DFT results

## ordered Cd0.75Zn0.25S [No. 156], tellurium substitutional on sulfur (site 5 of 8), 1 in 24
DFT (r2SCAN) results
a: 4.084 angstrom
c-axis length: 26.88 angstrom
average nearest-neighbor distance at the 4-coordinate dopant site: 2.644 angstrom
change in average atomic volume: 1.497 %

## CuCo2As2O8 [No. 2], (001) face, 12.4 Å film
DFT (r2SCAN) results
EA: 6.24 eV

## Co2Si [No. 194]
DFT (PBEsol) results
ρ: 7.833 g/cc
nearest-neighbor distance averaged over all atoms: 2.285 angstrom
average distance from Co to its 8 nearest neighbors: 2.442 angstrom
lab value: Co2Si (α (orthorhombic), Pnma): density = 7.42 g/cm³

## RbTlIn2I4 [No. 10]
hybrid DFT (HSE06) results
theoretical band gap Eg: 2.64 eV

## K3BAs2 [No. 15]
hybrid DFT (HSE06) results
V/N: 31.6 Å3/atom

## cubic perovskite BaNbO3
DFT (PBEsol) results
R(589 nm): 4.134 %
n(589 nm): 0.711
optical constant k at λ = 589 nm: 0.198
n(193 nm): 1.772
optical constant k at λ = 193 nm: 0.464

## K2FeC4O4 [No. 70], rhenium substitutional on iron, 1 in 4
r2SCAN+rVV10 results
substitution energy: 1.48 eV

## VMo2 [Cmcm]
DFT (LDA) results
remark: doubtful: it includes the strain energy of another functional's geometry
ΔHf: -0.10 eV/atom

## ordered Cd0.75Zn0.25Se0.5Te0.5 [No. 6], iodine substitutional on selenium (next to 3 Cd and 1 Zn), 1 in 8
DFT (r2SCAN) results
a: 7.328 angstrom
b-axis lattice constant: 4.447 angstrom
c-axis length: 7.681 angstrom
average nearest-neighbor distance at the 4-coordinate dopant site: 3.031 angstrom
change in average atomic volume: 3.325 %

## MnIr3Al2 [P-3m1], (10-10) surface, 7.3 Å film
hybrid DFT (HSE06) results
mean density of states in a window of roughly ±0.2 eV centred on EF: 0.367 states/eV per atom
spin polarisation of the electronic states near the Fermi level: 21.15 %
largest on-site spin moment: 4.011 μB

## ordered FeCo2In0.25Ga0.75 [No. 221]
DFT (LDA) results
remark: doubtful: it includes the strain energy of another functional's geometry
ΔHf: -0.13 eV/atom

## Co4Pt5Cu [No. 123], iron substitutional on cobalt (site 2 of 2), 25% Fe
HSE12s results
remark: doubtful: it relaxed to a cell whose proportions differ from the given one's by over 8%
mean density of states in a window of roughly ±0.4 eV centred on EF: 0.287 states/eV per atom
spin polarisation of the electronic states near the Fermi level: -28.89 %
total magnetization of the cell: 12.26 μB
largest on-site spin moment: 3.617 μB

## Sn2PtS5Se, two-dimensional structure
HSE12 results
remark: doubtful
EA: 4.26 eV

## SrCa5Te6 [No. 12], iodine substitutional on tellurium (site 1 of 2), 1 in 18
DFT (r2SCAN) results
remark: doubtful
substitution energy: 0.83 eV

## ordered CsCuCdSe0.5S1.5 [No. 8]
DFT (PBEsol) results
electron effective mass: 0.33 m_0

## La4Al3O10 [No. 139]
MACE-MPA-0 (machine-learned potential) results
ΔHf: -3.42 eV/atom